Calculated properties

Pd2GeAl in C222, on the lattice of Pd2GeSi by PBEsol → density of states within about 0.2 eV of the Fermi level 0.458 states/eV per atom, mean Fermi velocity 5.750 10⁵ m/s
tetragonal O3 Sr1 Ti1 in No. 99 by revPBE → lowest optical phonon at the zone centre (negative if imaginary) -71.05 cm⁻¹
trigonal Al1 O4 Sb1 in No. 152, at 1.5 GPa by PBE → lattice constant a 5.188 Å, lattice constant c 11.87 Å, density 3.831 g/cm³, mean distance to the nearest neighbour 1.787 Å, shortest distance from Sb to its first shell of neighbours 1.886 Å, longest distance from Sb to its first shell of neighbours 1.895 Å
cubic Ag1 Li2 Sn1 in No. 225 by PET-MAD-S 1.6 (machine-learned potential) → shear modulus (Hill average) 18.60 GPa, Young's modulus (Hill average) 48.20 GPa, elastic constant C11 44.70 GPa, elastic constant C12 36.52 GPa, elastic constant C44 44.31 GPa, Poisson's ratio (Hill average) 0.295
rhombohedral Ag4 Au1 Cd2 Pd1 in No. 166 by MACE-MPA-0 (machine-learned potential) (remark: without LO-TO splitting) → top optical phonon 139 cm⁻¹
tetragonal ordered ZnS0.5Se0.5 in No. 115, +2.4% biaxial strain in the (110) plane by PBE → energy relative to the unstrained cell 5.538 meV/atom, mean in-plane stress, positive in tension 1.808 GPa
S1 Se3 Sn1 V1, sheet, -0.8% biaxial strain in its plane by PBE → density of states within about 0.2 eV of the Fermi level 0.435 states/eV per atom, spin polarisation near the Fermi level 59.23 %, largest spin moment on one atom 1.187 μB
monoclinic Bi4 O3 Te3 in No. 5 by PBE+D3(BJ) → density of states within about 0.2 eV of the Fermi level 0.058 states/eV per atom